Calculated properties

| Crystal | Symmetry | Case | Theory | Result |
|---|---|---|---|---|
| CrF6MgRb | P312 | - | PBE0-1/3 | computed widest band gap in the vicinity of the Fermi level 8.233 eV; computed ε(lowest unoccupied) − ε(highest occupied) 8.233 eV; maximum local spin moment 2.603 μ_B |
| Ge4N8SiZr | R3m | - | TPSS | computed widest band gap in the vicinity of the Fermi level 1.474 eV; computed ε(lowest unoccupied) − ε(highest occupied) 1.474 eV |
| AsCs4I | R-3m | - | HSE06 | computed widest band gap in the vicinity of the Fermi level 0.284 eV; computed ε(lowest unoccupied) − ε(highest occupied) 0.284 eV |
| strontium orthogermanate (Sr2GeO4) | Fddd | In atom occupying a Ge lattice site, 1 in 4 | r2SCAN | computed widest band gap in the vicinity of the Fermi level 3.571 eV; computed ε(lowest unoccupied) − ε(highest occupied) 0.083 eV |